Task: estimate the optB88-vdW//PBE0-D3(BJ) result for the gas-phase reaction Al(C2H5)2(acac) → Al(CH3C(O)CHC(CH2)O)(C2H5) + C2H6 (acac: acetylacetonate) (remark: not checked against measurements).
Answer: ΔH_rxn at 298 K 90.4 kJ mol⁻¹

Task: estimate the DFT (LDA) result for gallium-doped Hf0.5Zr0.5O2, monoclinic P21/c polymorph, 6.25% cation-site substitution, 1.56% of O sites vacant as compensation (clamped to the polar phase's (001) plane at +3% biaxial strain, in its own lowest orientation, one quasi-random Hf15Zr15Ga2O63 cell) (remark: not checked against measurements).
Answer: average clamped static dielectric constant 18.6, clamped out-of-plane static permittivity, with the long and twofold axes both in the film plane 20.4, average ion-clamped dielectric constant ε∞ 5.05, smallest principal component of the clamped static dielectric tensor 16.1, second-largest principal static permittivity at constant strain 19.3 and largest principal static εr at constant strain 20.6

Q: What does scalar-relativistic r²SCAN give for an isolated Xe⁰–Ba⁰ atom pair (lowest electronic state found, spin-unrestricted)?
A: The mean-square total spin ⟨S²⟩ at a distance of 0.8 Å is 1.78, the mean-square total spin ⟨S²⟩ at a distance of 0.9 Å is 6.10, the mean-square total spin ⟨S²⟩ at a distance of 1 Å is 2.02, the mean-square total spin ⟨S²⟩ at a distance of 1.1 Å is 0.00, the mean-square total spin ⟨S²⟩ at a distance of 1.2 Å is 0.00 and the mean-square total spin ⟨S²⟩ at a distance of 1.3 Å is 0.00.

Task: estimate the RPBE ΔSCF on r²SCAN+rVV10 geometries result for a Hf atom (bonded to 4 N) of gaseous tetrakis(dimethylamido)hafnium (Hf(NMe2)4) (isolated molecule) (remark: its lab check passed, but lacked some of these elements; less sure for a transition metal in a compound).
Answer: Hf 4f7/2 binding energy shift relative to Hf bonded to 4 Cl in gas-phase HfCl4 -3.91 eV

Q: What does rev-vdW-DF2 give for HCl adsorbed on the W(110)(2×1)-O surface with O in threefold hollows at 1/2 ML (coverage 0.88 per nm², intact) (remark: not checked against measurements; at best metastable, as a reacted form is lower in r2SCAN+rVV10)?
A: The adsorption energy (negative if bound) is -0.29 eV.

Task: estimate the DFT-r2SCAN result for an O atom (bonded to 3 Ga; 3.30 Å from the defect) at interstitial H (charge +1; as a hydroxyl; nearest metals Ga at 2.5 Å, Ga at 2.6 Å, Ga at 2.6 Å, Ga at 3.2 Å and Ga at 3.3 Å) in amorphous Ga2O3 (remark: not checked against measurements; a learned potential made the glass; without the cell's charged background, about 0.2 eV higher per unit of positive charge; with the core hole its sign may differ).
Answer: initial-state O 1s binding energy relative to the average for oxygen in the defect-free film 0.07 eV and initial-state chemical shift of the O 1s XPS binding energy from the same atom's defect-free value -0.02 eV

Q: What does RPBE on r²SCAN+rVV10 geometries give for a wurtzite GaN(0001) capacitor with B-terminated TiB2(0001) electrodes under short-circuit boundary conditions (8 cation planes thick, AlB2-type TiB2 strained to fit the film, abrupt single-domain model) (remark: the same calculation in r2SCAN+rVV10 missed its lab check; the electrode is strained by up to 5.2%; carriers spilled into the film in r2SCAN+rVV10, so barriers and fields reflect a pinned band edge, not the interface; includes any change in the interface's bonding)?
A: The change in electron Schottky barrier height on polarization reversal (P away from minus toward the electrode) is -1.36 eV.

Task: estimate the rev-vdW-DF2//r²SCAN+rVV10 result for the reaction N-Ti(NMe2)3* + NH3 → N-Ti(NH2)(NMe2)2* + HNMe2 (co-reactant's ligand exchange; following N-H* + Ti(NMe2)4 → N-Ti(NMe2)3* + HNMe2; the grafted Ti is bonded to one NH of the surface) on β-Si3N4 (0001) surface with NH2 and NH densities of 6.0 and 6.0 nm⁻², respectively (1.50 nm² cell) (remark: r2SCAN+rVV10 missed its lab check on barriers).
Answer: activation barrier from the adsorbed state 0.79 eV, ETS relative to separated reactants 0.47 eV and reverse activation barrier measured from the adsorbed final state 0.22 eV

Task: estimate the harmonic transition-state theory on r²SCAN+rVV10//rev-vdW-DF2 result for the reaction Al(N(CH3)2)3* + TiCpCl3* → Al(N(CH3)2)3Cl* + TiCpCl2* on Al-terminated γ-TiAl(110) (remark: the same calculation in rev-vdW-DF2 missed its lab check on barriers; the energy of spin polarization is rev-vdW-DF2's; close to its periodic image, so may depend on the cell's size; may be too high, as its change with spin is borrowed; the slab's lower magnetic state isn't used).
Answer: 200 °C forward rate constant per site at unit coverages, log10(k/s⁻¹) 5.2, 300 °C forward rate constant per site at unit coverages, log10(k/s⁻¹) 6.2, 400 °C forward rate constant per site at unit coverages, log10(k/s⁻¹) 6.9 and 300 °C reverse rate constant per site at unit coverages, log10(k/s⁻¹) -0.5

Task: estimate the r²SCAN+rVV10 result for a Cl atom (in C2H6ClSi; bonded to Si, and to Ga of the surface) of reacted SiMe3Cl (split into C2H6ClSi (on Ga and N) and CH3 (on Ga)) on bare GaN(10-10) (coverage 1.01 per nm²) (remark: other products may be lower).
Answer: d(Cl–Si) 2.20 Å, Cl–Ga bond length to the surface 2.41 Å and height along the surface normal, measured from the adsorbate-free slab's topmost heavy atom 2.1 Å

Q: What does harmonic transition-state theory on optB88-vdW//rev-vdW-DF2 give for the reaction cyclo[C(CH2CH3)(SiI3)CHCHCHCH]* → cyclo[C(CH2CH3)(SiI2)CHCHCHCH]* + I* on Si-terminated CoSi2(111) (remark: the same calculation in rev-vdW-DF2 missed its lab check on barriers)?
A: The log10(kf/s⁻¹) at 200 °C is 8.0, the log10(kf/s⁻¹) at 300 °C is 8.8, the log10(kf/s⁻¹) at 400 °C is 9.4, the 300 °C reverse rate constant per site at unit coverages, log10(k/s⁻¹) is -0.7 and the reactive sticking coefficient at 300 °C (log10) is -1.7.

Q: What does rev-vdW-DF2 give for the reaction PH2* → PH* + H* on Al/Ir-terminated IrAl(110) (remark: not checked against measurements)?
A: The reaction energy with each species adsorbed separately is -0.11 eV.

Q: What does RPBE//rev-vdW-DF2 give for the reaction CH3CH(CH3)NCHCHNC(CH2)CH3* → CH3CH(CH3)NCHCNC(CH2)CH3* + H* on Ni-terminated δ-Ni2Si(100) (axes b < a < c)?
A: The intrinsic activation energy of the surface step, from the adsorbed reactant is 0.27 eV and the ETS relative to the gas-phase reactant is -0.33 eV.

Task: estimate the r²SCAN+rVV10 result for the reaction HfCl4 → HfCl3* + Cl* at a full inhibitor layer of diethyl disulfide (bound by Et2S2 → 2 C2H5S*; 2.5 per nm²), less one molecule per cell, on bare Ru(0001) (1.57 nm² cell) (remark: not checked against measurements; from a constrained structure, not a true saddle; the inhibitors move aside, over an unknown barrier).
Answer: ETS relative to the separated reactants -2.85 eV, Ea from the adsorbed state 0.28 eV and shift of the transition-state energy by the inhibitor, inhibited less uninhibited surface, each at its best site -0.03 eV

Task: estimate the DFT-r2SCAN result for an O vacancy holding one H (charge 0; as H on metal; the missing O was bonded to 1 In, 1 Ga and 1 Zn; nearest metals Ga at 2.0 Å, In at 2.0 Å, Zn at 2.1 Å, Zn at 2.8 Å and Ga at 3.0 Å) in a-InGaZnO4 model prepared by cooling at 3 K/ps (remark: not checked against measurements; a learned potential made the glass; it may ionize in a larger cell; this form is never the stable one in HSE06).
Answer: standard deviation of the complete electron paramagnetic resonance line shape from hyperfine coupling to indium, gallium and hydrogen nuclei 172.3 mT, rms width of the whole ESR spectrum from In, Ga and H hyperfine coupling with the dominant nucleus omitted 68.0 mT and spin participation ratio (as a fraction of a cell of about 170 atoms) 0.053

Task: estimate the ωB97X-D3(BJ) result for gaseous O2CH⁻ (singlet, anion of: the neutral radical of the formato ligand).
Answer: ZPVE 0.552 eV